First-principles data

| crystal | space group | case | method | remark | result |
|---|---|---|---|---|---|
| carbon interstitial near the interface of nitrided SiO2 on polar 4H-SiC surfaces | - | 0.6 Å into the amorphous SiO2 from interface 2, the C face, (000-1), of 4H-SiC against nitrided SiO2, bonded to 1 N + 1 O + 1 Si at charge +2, bonded to 1 N + 1 O + 2 Si at charge -2 | r2SCAN meta-GGA | one site in one model; includes a wider rearrangement of the stack; the same calculation in HSE06 missed its lab check | 0/-1 CTL referenced to the 4H-SiC VBM 2.48 eV |
| TiAlN2 | I41/amd | diffusion of interstitial C, resting state: C_N + kicked-out N | PBEsol on rescaled r²SCAN geometries | not checked against measurements; by separate channels that join only at a higher energy | energy barrier to diffusion parallel to the (001) plane uncorrected for zero-point vibrations 1.99 eV; diffusion barrier in the (001) plane with r2SCAN zero-point correction 1.94 eV |
| third transition state in the aqueous cleavage of the Ge-N bond of GeF3-NH2 (a cluster model of the oxidised surface of a nitride of Ge) by HF2⁻ | - | 3 further explicit waters, etchant at 1 mol/L, associative path; at this point: 3 H transfers | B3LYP-D4/C-PCM | - | Ge–N(leaving group) distance 1.875 Å; unsigned wavenumber of the imaginary mode 667 cm⁻¹ |
| adsorbed Cu monomer on Au(111) stretched biaxially by 1.5% | - | - | RPBE | the same calculation in r2SCAN+rVV10 missed its lab check on metal adatoms | adatom adsorption energy, E_ads = E(slab+atom) − E(slab) − E(atom) -2.255 eV |
| the reaction Ir(acac)(CO)2* → Ir(CO)2* + acac* on Ir(111) precovered with 23.0 B per nm² | - | 1.61 nm² cell, acac: acetylacetonate | harmonic transition-state theory on RPBE//rev-vdW-DF2 | the layer has a lower arrangement that the search missed; the search may have missed a lower arrangement of the layer; DFT didn't follow the whole path; may be too fast, as any rise to the separated fragments isn't counted | log10(kf/s⁻¹) at 200 °C 8.8; log10(kf/s⁻¹) at 300 °C 9.7; log10(kf/s⁻¹) at 400 °C 10.4; log10 of the reactive sticking coefficient at 300 °C -5.9 |
| m-hafnium oxide | - | Sn-W pair (SnHf–WHf), lowest-energy structure taken separately for each charge | r2SCAN meta-GGA | its two charges lie on unlike sites or axes; not checked against measurements | (2+/1+) double donor level above the valence band 2.34 eV; rate of change with pressure of ET − EV for the (+2/+1) level 0 meV/GPa; linear pressure coefficient of E_CBM − ε(+2/+1) 5 meV/GPa |
| aqueous cleavage of the Si-C bond of SiF3-C≡CH (a cluster model of a low-k film, as made or after a plasma) by acid hydrolysis with H3O⁺ | - | associative attack at 1 molar etchant, with 3 more water molecules included explicitly | ωB97M-V/C-PCM//B3LYP-D4 | this method missed its lab check; probably too high, as the hydronium must stay beside the bond | ΔG(separated reactants → reactant complex) at 25 °C 43.3 kJ mol⁻¹; free energy of TS1 with respect to the isolated reactants at 25 °C (Si–O formation with 2 H transfers) 118.7 kJ mol⁻¹; ΔG(INT) vs. separated reactants (adduct, 25 °C) 78.4 kJ mol⁻¹; relative free energy of TS2 at 25 °C (Si-C cleavage and H transfer, separated reactants taken as zero) 142.7 kJ mol⁻¹; ΔG of the product complex vs. separated reactants (25 °C) -9.6 kJ mol⁻¹ |
| TaCl adsorbed on Al-terminated Al3Ta(110) precovered with 2.9 I per nm² | - | 1.4 nm² cell | rev-vdW-DF2 | this method missed its lab check on clean surfaces; an adsorbed state may be short-lived | energy of formation from Ta(s), HCl(g) and H2(g) -0.71 eV; ΔE_ads relative to the clean surface (positive = weaker adsorption) -0.52 eV |
| initially unpassivated ruthenium (0001) surface with iodine adsorbed to an areal density of 11.9 atoms/nm² | - | surface area of 0.76 nm² per cell | r²SCAN+rVV10 | a rebuilt layer, which a real surface needn't reach | mean Bader charge before the modification, lifted surface Ru bonded to 5 I of the added atoms -0.06 e; mean Bader charge after the modification, lifted surface Ru bonded to 5 I of the added atoms 0.45 e |
| HZO (HfZrO4) | Pc | F-Ti pair (FO–TiHf), polar orthorhombic phase, Hf and Zr in alternate (001) planes, charge -1, spin 1, on the O site with 2 Hf and 1 Zr at a mean 2.11 Å, about C1 symmetry, nucleus: Zr with 7 O at 2.05 to 2.26 Å, 3.89 Å from the atom with the most spin | PBEsol on HSE06 geometries | hardly checked against measurements for such a metal; the isotropic part lacks core polarization | ⁹¹Zr anisotropic hyperfine coupling constant b (A∥ = a + 2b) -0.31 MHz |
| bixbyite indium oxide | Ia-3 | Si-vacancy pair (SiIn–VO), charge +3, C1 symmetry, local vibrational mode: the highest of 4 | HSE06 at r²SCAN's lattice | its lab check passed, but had no case like this | wave number within the harmonic approximation 854 cm⁻¹ |
| W(CH3)6 + CH3OH → W(CH3O)(CH3)5 + CH4 (gas-phase protonolysis) | - | - | ωB97M-V//ωB97X-D3(BJ) | this method missed its lab check on activation energies | activation enthalpy at 298 K relative to the separated reactants on the singlet surface 38.8 kJ mol⁻¹ |
| c-boron nitride | - | C-O pair (CB–ON), charge -1, spin 1/2, about Cs symmetry, nucleus: N with 4 B at 1.52 to 1.57 Å, 3.53 Å from the atom with the most spin, mean of 2 alike | DD-PBE0 on HSE06 geometries | - | ¹⁴N isotropic hyperfine coupling constant 6.22 MHz; ¹⁴N anisotropic hyperfine constant b (A∥ = a + 2b) 0.47 MHz; ¹⁴N quadrupole coupling constant e²qQ/h -0.39 MHz; integrated spin magnetization in the atom's Voronoi volume 0.008 electrons |
| clean amorphous Al2O3 surface | - | one impact of a neutral 15 eV Ar atom, normal incidence, aimed 0.1 Å from the highest atom (O), path passing 0.10 Å from O at the top and 1.49 Å from Al 0.5 Å below the top, slab at 0 K, at peak force on the projectile | r²SCAN molecular dynamics | the total energy wasn't well conserved; one trajectory, not a mean; a learned potential made the glass | projectile kinetic energy Ek 7.33 eV |
| defect complex V_O + 2 H near the heterointerface of an amorphous HfO2 film on amorphous Al2O3 | - | 0.1 Å deep in a-Al2O3, measured from interface 1 | HISS | one site in one model; a nearby site is lower; a lower state of another sort isn't counted; not checked against measurements | energy released on binding 2 free H atoms at constant charge +1 4.41 eV |
| 3C-gallium phosphide | - | Si-H pair (Si_Ga–H_i), charge +1, spin 1/2, about C3v symmetry, nucleus: P with 1 H at 1.62 Å and 3 Ga at 2.34 Å, with the most spin | DD-PBE0 on HSE06 geometries | this charge is never the stable one | integrated spin magnetization in the atom's Voronoi volume 0.347 electrons |
| zirconia (ZrO2) | P42/nmc | tetragonal cell, [110] tension, otherwise stress-free | r2SCAN meta-GGA | past the first instability in r2SCAN | transverse strain along [001] at 35% tensile strain 8.9 %; transverse strain along [001] at 37.5% tensile strain 10.2 %; transverse strain along [001] at 40% tensile strain 11.5 %; transverse strain along [001] at 42.5% tensile strain 12.6 %; transverse strain along [001] at 45% tensile strain 13.8 %; transverse strain along [001] at 47.5% tensile strain 14.1 % |
| Sc-terminated ScSi(010) with one Si atom 2.1 Å below the surface replaced by Ag | - | axes labelled so that c < a < b | rev-vdW-DF2 | - | z(Ag) − z(top atoms of clean surface) -2.03 Å; Δr(Ag) relative to the lattice site 0.05 Å; nearest-neighbor Ag–Si distance 2.56 Å; nearest-neighbor Ag–Sc distance 2.80 Å; q_Bader(Ag) -1.44 e; maximum atomic displacement d_max in the host 0.13 Å |
| isolated neutral Os–Ir diatomic system | - | lowest state found, impact parameter b = 0, vs. Ecm | scalar-relativistic PBE0 | not checked against measurements; lacks spin-orbit coupling, which matters here | r_min at 1 eV 1.771 Å; r_min at 3 eV 1.714 Å; r_min at 10 eV 1.594 Å; r_min at 30 eV 1.433 Å; r_min at 100 eV 1.215 Å |
| amorphous In-Zn-O with In:Zn = 1:2 | - | O atom (of a hydroxyl; neighbours In at 2.12 Å (which has 6 O), In at 2.14 Å (6 O); H at 0.978 Å; 0.98 Å from the defect) at interstitial H (charge +1; as a hydroxyl; nearest metals Zn at 2.3 Å, In at 2.5 Å, In at 2.6 Å, In at 2.8 Å and In at 2.9 Å) | r2SCAN meta-GGA | not checked against measurements; a learned potential made the glass; without the cell's charged background, about 0.2 eV higher per unit of positive charge; with the core hole its sign may differ | O 1s binding energy shift in the initial-state approximation, relative to the O mean in the pristine film 0.19 eV; O 1s binding energy shift in the initial-state approximation, relative to the same atom without the defect 0.72 eV |
| 4H-silicon carbide | - | substitutional Ga impurity at the C site (GaC), 4H structure, h site of the C sublattice, charge-neutral, 1 unpaired spin, 1×10²⁰ defects per cm³ | HSE06 (partly with r²SCAN force constants) + T-matrix and Boltzmann transport | the same calculation in r2SCAN missed its lab check; leaves out scattering by the defect's spin or reorientation; rough, as its electronic state depends on the k-points | ⟨τph-def⁻¹⟩ at 2 THz (mass difference only) 0.34 ns⁻¹; ⟨τph-def⁻¹⟩ at 3 THz (mass difference only) 2.1 ns⁻¹; ⟨τph-def⁻¹⟩ at 4 THz (mass difference only) 9.7 ns⁻¹; ⟨τph-def⁻¹⟩ at 6 THz (mass difference only) 150 ns⁻¹; ⟨τph-def⁻¹⟩ at 8 THz (mass difference only) 120 ns⁻¹; ⟨τph-def⁻¹⟩ at 12 THz (mass difference only) 59 ns⁻¹ |
| surface step RuCl4* + AlCl2* → AlCl3* + RuCl3* on the Al/Ru-terminated (110) face of RuAl | - | - | r²SCAN+rVV10//rev-vdW-DF2 | the same calculation in rev-vdW-DF2 missed its lab check; the energy of spin polarization is rev-vdW-DF2's; close to its periodic image, so may depend on the cell's size; the saddle is only one stage's, and another may be higher; DFT didn't follow the whole path; the slab's lower magnetic state isn't used | transition-state energy relative to the separately adsorbed reactants 0.85 eV |
| breaking of the Si–O linkage by HF in water for phosphosilicate glass modeled as the SiF3-OPO(OH)2 cluster | - | associative attack at 1 molar etchant, with 3 more water molecules included explicitly | LC-ωPBE-D3(BJ)/SMD//B3LYP-D4 | this method missed its lab check | ΔG of the product complex vs. separated reactants (25 °C) -44.8 kJ mol⁻¹ |
| a 4-atom Co cluster on bare Si(100), with buckled dimers (p(2×2)) | - | lowest flat-lying form | r²SCAN+rVV10 | an atom lies within the surface; its magnetic state differs between methods; the flat form isn't level | μ_spin(cluster), Hirshfeld 2.5 μ_B; metal–support adhesion energy of the whole cluster, with the free cluster held in its adsorbed shape (positive if bound) 12.80 eV |
| bare InAs(110) surface | - | reaction TiCl4 → TiCl3* + Cl* (dissociative adsorption), A = 1.57 nm² per surface cell | HSE06-D3(BJ)//r²SCAN+rVV10 | not checked against measurements | precursor-state adsorption energy before reaction (negative = bound) -1.31 eV; reaction energy with the separated reactants as the zero of energy, to the product -1.41 eV |
| GeO2/Ge(001) | - | Ge atom (bonded to 4 Ge at 2.45 to 2.46 Å; 8.4 Å into the Ge from the interface) in a stack | HSE06 hybrid DFT | one small model of the interface | ground-state intrinsic atomic orbital (IAO) charge on the germanium atom 0.00 e |
| a regular Si-O bond near the interface of amorphous Al2O3 on amorphous SiO2 | - | 0.4 Å into the amorphous Al2O3 from interface 1, total charge 0, reaction: Si-O + HF → Si-F + H-O | r²SCAN+rVV10 | one path at one site in one model; an end point may not be fully relaxed; not checked against measurements | ETS − EIS 1.96 eV; reverse energy barrier 0.77 eV; reaction energy, ΔE 1.19 eV |
| clean (110) surface of tungsten | - | O atom (bonded to H and O) of intact adsorbed H2O2, θ = 0.88 nm⁻² | r²SCAN ΔSCF on r²SCAN+rVV10 geometries | not checked against measurements; at best metastable, as a reacted form is lower | vacuum-referenced O 1s binding-energy shift ΔEb (adsorbate-free work function φ added) from O attached to H and O in gaseous H2O2 -4.84 eV; initial-state part of the O 1s shift (relative to O bonded to H and O in gaseous H2O2, after adding the adsorbate-free surface's work function) 0.78 eV; final-state (screening) part of the O 1s shift (relative to O bonded to H and O in gaseous H2O2, after adding the adsorbate-free surface's work function) -5.62 eV |
| Al_5 on F-terminated TiN(111), F filling every site of the next N layer | - | best structure from the search, no reaction with the substrate | GGA-PBEsol | the same calculation in r2SCAN+rVV10 missed its lab check; a larger cell may hold a lower, longer shape; rests on an intact structure that is metastable against reacting with the surface; an idealized termination | formation energy per atom relative to the bulk metal 1.77 eV; binding energy per atom relative to free atoms (positive = bound) 2.04 eV; fragmentation energy into adsorbed clusters of 3 and 2 atoms 2.95 eV |
| amorphous Ga-Zn oxide (Ga:Zn = 5:1) | - | O atom (neighbours Ga at 1.81 Å (which has 4 O), Ga at 1.90 Å (4 O), Zn at 1.93 Å (3 O); 2.77 Å from the defect) at an O vacancy holding one H (charge +1; as H on metal; the missing O was bonded to 2 Ga and 1 Zn; nearest metals Ga at 1.6 Å, Zn at 2.3 Å, Ga at 2.8 Å, Ga at 2.8 Å and Ga at 3.2 Å) | LAK ΔSCF on r²SCAN geometries | not checked against measurements; a learned potential made the glass; without the cell's charged background, about 0.2 eV higher per unit of positive charge | O 1s chemical shift in binding energy, referenced to the average of all O sites in the defect-free film 0.66 eV |
| amorphous In-Ga-Zn oxide (In:Ga:Zn = 1:3:2) | - | O atom (bonded to 3 Ga at 1.83 to 1.96 Å), defect-free, quenched sample 8 | r²SCAN with semicore states | such values missed their lab check; a learned potential made the glass | nuclear quadrupole coupling constant C_Q of ¹⁷O -3.55 MHz |
| H diffusion along the coincidence interface of Ir(111) with two sheets of graphene | - | 13:16 coincidence cell, 13.9° rotation, graphene strained -0.5% and -0.5% | r²SCAN+rVV10 | the same calculation in r2SCAN missed its lab check; an idealized interface | Ea along [-101], with any defect formation energy included 0.09 eV; Ea along [1-21], with any defect formation energy included 0.09 eV; activation energy in the easiest direction minus the bulk value -0.25 eV; activation energy in the easiest direction minus the bulk value, plus the segregation energy -1.72 eV |